We ran r2SCAN meta-GGA on SrSbO3 (R-3) (remark: doubtful) and found that its hole conductivity effective mass (directional harmonic mean) is 0.926 m_0.